Relaxed structures from a DFT study of Si on P's site at the P core of the 90° Shockley partial in GaP (F-43m)

They can include metastable forms and reference structures, such as a clean host or a free molecule. Learned potentials proposed many of the starting structures, and made any amorphous part.

The defect in the dipole's cell (Ga288P287Si, charge -1), relaxed in r2SCAN:
576
Lattice="18.8726 -18.9398 0.0166 21.1277 18.9398 -0.0294 0 0 15.4207" pbc="T T T"
Ga 21.84 -15.381 0.012
P 15.075 -13.005 0.011
P 21.746 -13.017 0.007
Ga 17.305 -12.217 0.011
P 10.559 -9.851 0.021
P 17.278 -9.851 0.008
Ga 19.508 -9.069 0.006
P 19.546 -6.704 0.005
P 26.155 -6.724 0.001
Ga 28.371 -5.969 0.022
Ga 8.264 -5.872 0.016
Ga 21.774 -5.915 0.002
P 34.828 -3.664 0.002
P 28.433 -3.607 0.016
P 8.174 -3.513 0.013
P 21.898 -3.55 0
Ga 3.65 -2.753 0.014
Ga 17.499 -2.754 0
P 17.837 -0.405 0
Ga 1.042 0.396 0.017
Ga 7.59 0.391 0.048
P 34.084 2.73 -0.012
P 20.34 2.76 -0.004
P 13.815 2.886 -0.009
Ga 16.006 3.607 -0.001
Ga 22.581 3.562 -0.007
Ga 36.301 3.568 -0.013
P 16.075 5.949 0.006
P 22.686 5.923 -0.002
P 29.434 5.868 0.033
Ga 18.28 6.721 -0.002
Ga 24.927 6.705 0.003
Ga 31.681 6.694 0.002
P 11.668 9.045 -0.011
P 18.297 9.072 0.003
P 24.957 9.072 -0.001
Ga 13.876 9.813 0.025
Ga 20.504 9.871 -0.005
Ga 27.193 9.867 0.01
P 20.461 12.23 -0.008
P 27.164 12.237 -0.006
Ga 16.05 12.944 -0.012
Ga 22.675 13.023 -0.012
P 22.562 15.382 -0.021
Ga 18.107 16.158 -0.023
P 3.293 -0.4 0.068
Ga 29.428 3.475 0.087
P 13.85 12.155 0.068
Ga 30.647 -2.882 0.229
Ga 13.39 0.587 0.232
P 31.214 -0.605 0.712
Ga 11.165 0.584 1.292
Si 33.322 -0.59 1.66
P 11.773 -3.424 1.788
P 10.554 2.829 1.824
P 16.313 -16.172 1.937
Ga 18.529 -15.375 1.939
P 18.426 -13.013 1.936
P 25.039 -12.985 1.913
Ga 13.913 -12.248 1.94
Ga 20.643 -12.227 1.934
P 13.91 -9.86 1.933
P 20.612 -9.865 1.931
P 27.214 -9.868 1.915
Ga 16.156 -9.065 1.937
Ga 22.826 -9.072 1.93
Ga 29.435 -9.149 1.928
P 29.425 -6.819 1.934
P 16.197 -6.692 1.94
P 22.855 -6.714 1.929
P 9.45 -6.625 1.939
Ga 18.444 -5.912 1.935
Ga 25.072 -5.941 1.926
Ga 11.711 -5.81 1.873
P 25.163 -3.579 1.922
P 4.822 -3.527 1.948
P 18.573 -3.547 1.938
Ga 33.757 -2.894 1.949
Ga 27.377 -2.825 1.933
Ga 14.125 -2.695 1.903
Ga 20.821 -2.748 1.925
P 27.678 -0.463 1.874
P 21.148 -0.395 1.906
Ga 23.413 0.405 1.857
Ga 37.729 0.398 1.899
P 4.068 2.762 1.921
P 17.045 2.76 1.927
P 23.702 2.759 1.91
Ga 32.861 3.432 1.935
Ga 25.985 3.521 1.918
Ga 6.238 3.607 1.889
Ga 19.259 3.556 1.927
Ga 12.717 3.669 1.897
P 32.794 5.843 1.92
P 19.363 5.916 1.927
P 26.058 5.897 1.924
P 12.764 5.995 1.924
Ga 8.366 6.735 1.873
Ga 14.98 6.717 1.933
Ga 21.582 6.717 1.926
P 14.985 9.057 1.949
P 21.613 9.081 1.925
P 28.336 9.069 1.938
Ga 17.188 9.845 1.932
Ga 23.839 9.875 1.925
P 17.146 12.194 1.932
P 23.809 12.241 1.919
Ga 19.338 13.01 1.921
Ga 26.038 13.048 1.924
P 19.223 15.367 1.908
Ga 21.414 16.171 1.905
P 21.095 18.531 1.906
Ga 9.441 -9.021 1.952
Ga 31.618 -6.059 2.038
Ga 7.055 -2.682 1.979
P 14.64 -0.381 1.976
Ga 4.444 0.405 1.979
Ga 16.837 0.397 1.951
Ga 28.316 6.676 1.965
P 6.731 -0.327 2.099
P 30.498 2.651 2.062
P 31.593 -3.736 2.161
Ga 29.843 0.356 2.336
P 11.318 -0.348 3.52
Ga 34.229 0.389 3.679
Ga 26.116 -9.115 3.847
P 12.814 -6.628 3.834
P 28.331 -3.77 3.848
Ga 24.119 -2.768 3.846
Ga 10.756 -2.64 3.768
P 24.387 -0.41 3.824
P 36.57 -0.404 3.775
Ga 1.064 0.4 3.84
Ga 26.594 0.384 3.754
P 13.745 2.764 3.813
P 20.352 2.761 3.85
P 7.281 2.887 3.837
Ga 15.953 3.544 3.849
Ga 22.594 3.558 3.842
Ga 36.292 3.556 3.83
Ga 9.479 3.654 3.768
P 22.698 5.925 3.848
P 9.466 5.993 3.794
Ga 11.672 6.741 3.849
Ga 24.94 6.715 3.849
P 24.977 9.091 3.848
P 20.453 12.218 3.847
P 27.219 12.293 3.846
Ga 22.665 13.013 3.844
P 22.547 15.372 3.833
Ga 18.105 16.183 3.827
P 19.645 -16.176 3.864
Ga 21.849 -15.38 3.867
P 15.07 -13.016 3.863
P 21.744 -13.022 3.861
Ga 17.302 -12.226 3.861
Ga 23.947 -12.231 3.855
P 10.559 -9.86 3.873
P 17.279 -9.86 3.86
P 23.907 -9.878 3.856
Ga 19.509 -9.075 3.858
Ga 12.794 -9.021 3.854
P 26.117 -6.775 3.854
P 19.548 -6.712 3.857
Ga 28.338 -6.09 3.859
Ga 15.082 -5.87 3.866
Ga 21.773 -5.917 3.854
Ga 8.336 -5.767 3.872
P 21.893 -3.556 3.851
P 34.838 -3.646 3.881
P 15.181 -3.5 3.873
P 8.357 -3.354 3.874
Ga 3.628 -2.763 3.864
Ga 17.473 -2.737 3.864
P 3.295 -0.405 3.862
P 17.832 -0.39 3.913
Ga 13.529 0.387 3.886
Ga 20.086 0.403 3.864
P 27.078 2.714 3.871
P 34.053 2.756 3.861
P 16.047 5.904 3.859
P 29.43 5.857 3.917
Ga 18.259 6.693 3.854
Ga 31.682 6.681 3.855
P 18.285 9.05 3.856
P 11.664 9.075 3.856
Ga 13.884 9.802 3.885
Ga 20.493 9.858 3.852
Ga 27.219 9.904 3.858
P 13.867 12.134 3.923
Ga 16.05 12.954 3.873
Ga 29.413 3.463 3.98
Ga 30.455 -2.928 4.08
Ga 7.726 0.58 4.098
P 29.885 -0.614 4.625
Ga 9.946 0.576 5.161
P 27.812 -0.607 5.508
P 33.443 -0.452 5.71
Ga 37.721 0.394 5.689
P 10.522 2.822 5.679
Ga 12.724 3.574 5.748
Ga 8.372 6.731 5.737
P 21.116 18.541 5.737
P 16.3 -16.178 5.786
Ga 18.523 -15.383 5.791
P 18.419 -13.019 5.792
P 25.039 -12.982 5.795
Ga 13.947 -12.21 5.79
Ga 20.638 -12.233 5.79
P 20.606 -9.87 5.788
P 27.221 -9.863 5.775
P 13.926 -9.836 5.779
Ga 16.168 -9.057 5.786
Ga 22.82 -9.079 5.782
Ga 29.436 -9.119 5.801
Ga 9.441 -9.025 5.8
P 29.432 -6.782 5.808
P 16.208 -6.692 5.781
P 22.846 -6.723 5.784
P 9.449 -6.63 5.798
Ga 25.063 -5.963 5.782
Ga 18.452 -5.913 5.784
Ga 11.707 -5.813 5.78
P 4.799 -3.553 5.784
P 18.582 -3.552 5.78
P 25.137 -3.609 5.781
P 11.76 -3.423 5.778
Ga 27.349 -2.915 5.758
Ga 20.828 -2.753 5.78
Ga 33.736 -2.821 5.781
Ga 7.017 -2.696 5.783
Ga 14.083 -2.675 5.822
P 21.154 -0.401 5.787
Ga 4.289 0.397 5.82
Ga 16.684 0.404 5.833
Ga 23.383 0.417 5.768
P 4.064 2.766 5.782
P 17.026 2.757 5.782
P 23.684 2.769 5.778
Ga 19.253 3.546 5.775
Ga 6.242 3.61 5.786
Ga 25.951 3.551 5.772
Ga 32.926 3.555 5.806
P 12.753 5.929 5.763
P 19.359 5.91 5.78
P 26.047 5.918 5.784
P 32.839 5.923 5.788
Ga 14.963 6.692 5.789
Ga 21.581 6.707 5.775
Ga 28.302 6.7 5.818
P 14.979 9.039 5.809
P 21.611 9.071 5.777
P 28.331 9.084 5.792
Ga 17.187 9.824 5.787
Ga 23.837 9.863 5.775
P 17.156 12.171 5.788
P 23.802 12.226 5.769
Ga 19.342 13.01 5.773
Ga 26.028 13.029 5.768
P 19.227 15.372 5.756
Ga 21.421 16.177 5.76
Ga 31.639 -6.039 5.861
P 31.606 -3.698 5.942
P 6.479 -0.381 5.856
P 14.389 -0.324 5.942
P 30.692 2.699 5.924
Ga 31.299 0.396 6.218
P 9.795 -0.372 7.37
Ga 10.401 -2.664 7.616
P 24.549 -0.407 7.63
Ga 26.859 0.386 7.575
Ga 34.534 0.371 7.587
Ga 9.495 3.626 7.623
P 19.639 -16.176 7.72
Ga 21.844 -15.379 7.722
P 15.071 -13.01 7.721
P 21.748 -13.015 7.718
Ga 17.304 -12.221 7.721
Ga 23.945 -12.191 7.71
P 17.276 -9.854 7.718
P 10.557 -9.848 7.733
P 23.922 -9.84 7.711
Ga 19.508 -9.07 7.716
Ga 26.138 -9.074 7.702
Ga 12.802 -9.045 7.71
P 12.842 -6.667 7.688
P 19.546 -6.705 7.716
P 26.16 -6.719 7.711
Ga 28.378 -5.963 7.729
Ga 8.264 -5.872 7.726
Ga 15.101 -5.897 7.711
Ga 21.774 -5.915 7.713
P 28.441 -3.596 7.725
P 34.828 -3.645 7.703
P 8.175 -3.512 7.722
P 15.228 -3.537 7.706
P 21.899 -3.549 7.71
Ga 3.652 -2.753 7.724
Ga 17.498 -2.754 7.71
Ga 24.131 -2.755 7.702
P 17.836 -0.405 7.711
P 36.742 -0.418 7.662
Ga 1.048 0.398 7.724
Ga 20.066 0.404 7.695
P 27.116 2.734 7.674
P 34.078 2.719 7.719
P 7.334 2.776 7.693
P 20.339 2.759 7.706
P 13.815 2.886 7.702
Ga 16.006 3.607 7.71
Ga 22.58 3.563 7.703
Ga 36.305 3.563 7.699
P 16.076 5.948 7.717
P 22.686 5.923 7.708
P 29.433 5.867 7.743
P 9.463 5.967 7.659
Ga 11.674 6.711 7.688
Ga 18.281 6.719 7.71
Ga 24.926 6.705 7.712
Ga 31.677 6.698 7.713
P 11.669 9.049 7.699
P 18.299 9.07 7.716
P 24.957 9.072 7.709
Ga 13.878 9.813 7.735
Ga 20.506 9.869 7.705
Ga 27.193 9.868 7.719
P 20.463 12.229 7.701
P 27.165 12.237 7.703
Ga 16.048 12.948 7.704
Ga 22.677 13.022 7.699
P 22.564 15.381 7.689
Ga 18.119 16.152 7.689
P 3.297 -0.399 7.779
Ga 7.592 0.392 7.757
Ga 29.424 3.473 7.793
P 13.851 12.159 7.777
Ga 30.664 -2.893 7.929
Ga 13.39 0.587 7.942
P 31.261 -0.599 8.457
Ga 11.165 0.584 9.002
P 33.323 -0.599 9.36
P 11.773 -3.424 9.498
P 10.554 2.83 9.534
P 16.322 -16.169 9.647
Ga 18.539 -15.371 9.649
P 18.427 -13.011 9.646
P 25.041 -12.982 9.623
Ga 20.645 -12.225 9.644
P 13.909 -9.862 9.644
P 20.613 -9.863 9.641
P 27.219 -9.862 9.625
Ga 16.155 -9.067 9.648
Ga 22.827 -9.07 9.641
Ga 29.44 -9.141 9.638
P 29.432 -6.807 9.645
P 22.858 -6.712 9.639
P 9.45 -6.623 9.649
Ga 18.444 -5.913 9.645
Ga 25.075 -5.938 9.636
Ga 11.711 -5.809 9.584
P 25.169 -3.576 9.631
P 18.573 -3.547 9.648
Ga 33.752 -2.921 9.647
Ga 27.385 -2.823 9.646
Ga 14.125 -2.695 9.614
Ga 20.821 -2.748 9.634
P 27.706 -0.462 9.572
P 21.148 -0.395 9.616
Ga 23.414 0.406 9.565
Ga 37.751 0.408 9.607
P 4.072 2.764 9.631
P 17.045 2.76 9.637
P 23.702 2.76 9.62
Ga 32.842 3.437 9.645
Ga 25.984 3.522 9.628
Ga 6.241 3.61 9.599
Ga 19.259 3.555 9.637
Ga 12.717 3.67 9.608
P 32.792 5.845 9.631
P 19.364 5.914 9.637
P 26.057 5.898 9.634
P 12.765 5.996 9.634
Ga 8.369 6.739 9.583
Ga 14.98 6.717 9.643
Ga 21.583 6.717 9.636
P 21.615 9.08 9.635
P 28.336 9.07 9.648
Ga 17.188 9.846 9.643
Ga 23.841 9.875 9.635
P 17.147 12.199 9.643
P 23.812 12.24 9.629
Ga 19.344 13.005 9.631
Ga 26.04 13.047 9.634
P 19.229 15.363 9.619
Ga 21.422 16.169 9.615
P 21.106 18.531 9.617
Ga 13.913 -12.25 9.651
Ga 9.439 -9.018 9.663
P 16.196 -6.693 9.651
Ga 31.629 -6.056 9.749
P 4.824 -3.528 9.658
Ga 7.056 -2.682 9.689
P 14.639 -0.381 9.687
Ga 4.45 0.407 9.687
Ga 16.836 0.396 9.662
Ga 28.313 6.677 9.674
P 14.985 9.059 9.66
P 6.736 -0.327 9.808
P 30.492 2.656 9.775
P 31.586 -3.719 9.88
Ga 29.861 0.362 10.084
P 11.317 -0.347 11.231
Ga 34.284 0.382 11.434
P 12.814 -6.627 11.544
Ga 10.756 -2.639 11.479
P 24.395 -0.409 11.529
P 36.592 -0.411 11.472
Ga 1.077 0.403 11.548
Ga 26.604 0.383 11.455
P 13.745 2.765 11.523
P 7.282 2.888 11.548
Ga 36.297 3.551 11.538
Ga 9.479 3.655 11.479
P 9.467 5.994 11.505
P 22.551 15.37 11.543
Ga 18.117 16.172 11.539
P 19.649 -16.174 11.574
Ga 21.854 -15.378 11.578
P 15.067 -13.022 11.573
P 21.745 -13.021 11.572
Ga 17.301 -12.229 11.572
Ga 23.949 -12.23 11.565
P 10.558 -9.857 11.582
P 17.278 -9.863 11.57
P 23.909 -9.877 11.566
Ga 19.508 -9.076 11.569
Ga 26.117 -9.114 11.558
Ga 12.794 -9.02 11.564
P 26.118 -6.773 11.564
P 19.548 -6.712 11.567
Ga 28.339 -6.09 11.573
Ga 15.082 -5.87 11.576
Ga 21.773 -5.917 11.564
Ga 8.336 -5.766 11.583
P 28.332 -3.769 11.56
P 21.894 -3.556 11.56
P 34.833 -3.618 11.596
P 15.181 -3.5 11.584
P 8.357 -3.354 11.585
Ga 3.632 -2.764 11.574
Ga 24.12 -2.767 11.555
Ga 17.473 -2.738 11.574
P 3.304 -0.405 11.57
P 17.832 -0.39 11.623
Ga 13.528 0.387 11.597
Ga 20.087 0.403 11.574
P 27.079 2.715 11.58
P 34.049 2.739 11.55
P 20.353 2.76 11.56
Ga 15.953 3.544 11.559
Ga 22.594 3.558 11.552
P 16.047 5.904 11.569
P 22.698 5.925 11.558
P 29.427 5.863 11.627
Ga 11.672 6.744 11.559
Ga 18.259 6.692 11.563
Ga 24.94 6.715 11.56
Ga 31.679 6.686 11.566
P 18.287 9.048 11.564
P 11.665 9.078 11.567
P 24.978 9.09 11.559
Ga 13.886 9.805 11.596
Ga 20.495 9.856 11.562
Ga 27.218 9.905 11.568
P 13.867 12.14 11.637
P 20.456 12.216 11.558
P 27.219 12.294 11.557
Ga 16.047 12.965 11.578
Ga 22.668 13.012 11.554
Ga 29.409 3.471 11.697
Ga 30.45 -2.922 11.813
Ga 7.727 0.581 11.809
P 29.878 -0.611 12.343
Ga 9.946 0.577 12.873
P 27.805 -0.609 13.22
P 33.422 -0.455 13.403
Ga 37.737 0.4 13.408
P 10.522 2.822 13.39
Ga 8.372 6.731 13.448
P 21.127 18.541 13.436
P 16.302 -16.176 13.495
Ga 18.524 -15.381 13.5
P 18.419 -13.018 13.502
P 25.039 -12.982 13.505
Ga 13.947 -12.211 13.502
Ga 20.639 -12.233 13.5
P 20.606 -9.87 13.498
P 27.221 -9.864 13.486
P 13.926 -9.836 13.489
Ga 16.168 -9.057 13.496
Ga 22.819 -9.079 13.491
Ga 29.436 -9.12 13.512
Ga 9.441 -9.024 13.511
P 29.43 -6.783 13.521
P 16.208 -6.692 13.49
P 22.845 -6.723 13.494
P 9.449 -6.629 13.508
Ga 25.062 -5.964 13.492
Ga 18.453 -5.913 13.494
Ga 11.707 -5.813 13.49
P 4.799 -3.553 13.496
P 18.583 -3.552 13.49
P 25.134 -3.61 13.49
P 11.76 -3.422 13.488
Ga 27.346 -2.919 13.474
Ga 20.829 -2.753 13.489
Ga 33.732 -2.819 13.519
Ga 7.017 -2.696 13.494
Ga 14.084 -2.675 13.533
P 21.157 -0.401 13.495
Ga 4.289 0.397 13.532
Ga 16.684 0.404 13.543
Ga 23.387 0.416 13.475
P 4.063 2.766 13.494
P 17.026 2.757 13.492
P 23.685 2.768 13.488
Ga 19.253 3.545 13.485
Ga 25.952 3.55 13.484
Ga 6.242 3.609 13.497
Ga 12.724 3.575 13.458
Ga 32.923 3.553 13.516
P 12.753 5.929 13.473
P 19.359 5.91 13.49
P 26.047 5.917 13.495
P 32.839 5.921 13.488
Ga 14.963 6.692 13.498
Ga 21.581 6.707 13.486
Ga 28.301 6.701 13.53
P 14.979 9.039 13.518
P 21.611 9.071 13.488
P 28.331 9.085 13.503
Ga 17.187 9.825 13.491
Ga 23.837 9.862 13.487
P 17.156 12.172 13.488
P 23.802 12.226 13.481
Ga 19.342 13.01 13.482
Ga 26.028 13.029 13.479
P 19.229 15.372 13.47
Ga 21.423 16.177 13.469
Ga 31.636 -6.037 13.578
P 6.479 -0.382 13.567
P 30.688 2.704 13.631
P 31.602 -3.699 13.664
P 14.389 -0.323 13.652
Ga 31.272 0.398 13.945
P 9.794 -0.372 15.082
Ga 10.401 -2.664 15.327
P 24.545 -0.408 15.34
Ga 26.853 0.386 15.291
Ga 34.527 0.369 15.308
Ga 9.494 3.625 15.334
P 19.635 -16.177 15.431
Ga 23.943 -12.194 15.421
P 23.919 -9.843 15.421
Ga 26.135 -9.077 15.412
Ga 12.802 -9.045 15.421
P 12.842 -6.667 15.398
Ga 15.102 -5.897 15.421
P 15.229 -3.537 15.416
Ga 24.129 -2.756 15.413
P 36.746 -0.413 15.351
Ga 20.068 0.404 15.405
P 27.118 2.734 15.385
P 7.333 2.775 15.404
P 9.462 5.966 15.37
Ga 11.673 6.709 15.398
